- GaAl5N6 in Cm, neutral Al interstitial, 24-atom cell, from the pure elements: revPBE+D3(BJ) (remark: doubtful: it includes the strain energy of another functional's geometry) defect formation energy 6.58 eV
- ordered ZnS0.5Se0.5 in P-4m2, neutral antisite zinc on the sulfur sublattice (Zn_S), 32-atom supercell, referenced to the pure elements: PBE+D3(BJ) (remark: doubtful: it includes the strain energy of another functional's geometry) defect formation energy 5.00 eV
- ScInGa2O6 in R3, neutral Sc interstitial, 40-atom cell, from the pure elements: LDA (remark: doubtful: it includes the strain energy of another functional's geometry) defect formation energy 0.64 eV
- rock-salt hafnium mononitride, neutral nitrogen monovacancy (V_N), N-rich limit, 32-atom supercell: PBE+rVV10L (remark: doubtful: it includes the strain energy of another functional's geometry) defect formation energy 3.35 eV
- KLiTe in P4/nmm, neutral antisite lithium on the tellurium sublattice (Li_Te), biaxially strained by +1.5% in the (001) plane, supercell of 24 atoms, pure-element chemical potentials: PET-OMat-S (machine-learned potential) defect formation energy 4.48 eV
- HfZr2TiSi4 in Pm, neutral Hf vacancy, 32-atom cell, from the pure elements: PBEsol defect formation energy 3.90 eV
- LaYTe6, neutral tellurium monovacancy (V_Te) (next to 2 La and 4 Te) in a sheet, 32-atom supercell, referenced to the pure elements: SevenNet-0 (machine-learned potential) defect formation energy 0.46 eV
- NaCrN2 in I-42d, neutral Na-on-Cr antisite, 32-atom cell, from the pure elements: PBE (remark: doubtful) defect formation energy 1.83 eV